Calculated properties

## monoclinic HfO2(-111) fluorinated to 18.3 F atoms/nm², Al atom (in CH3Al; bonded to C, and to 3 F of the surface) of reacted AlMe3 (split into CH3Al (on F) and C2H6 (with no bond to the surface)), coverage 0.76 per nm²
HSE06 ΔSCF on r2SCAN+rVV10 geometries results
remark: not checked against measurements; the surface is metastable, as it has a lower form; other products may be lower
aluminum 2p3/2 core-electron binding energy shift (ΔCEBE) from Al bonded to 3 C in an isolated Al(CH₃)₃ molecule: 3.26 eV

## a-GaZnO (Ga:Zn = 5:1), O atom (bonded to 2 Ga and 2 Zn; 3.44 Å from the defect) at an O vacancy holding one H (charge -1; as H on metal; the missing O was bonded to 3 Ga; nearest metals Ga at 1.3 Å, Ga at 2.0 Å, Ga at 2.4 Å, Ga at 3.0 Å and Ga at 3.5 Å)
LAK on r2SCAN geometries results
remark: such values missed their lab check; a learned potential made the glass; metals trap two of the electrons, and in HSE06 such forms are almost never as stable as charge +1
NQCC C_Q for ¹⁷O: -3.31 MHz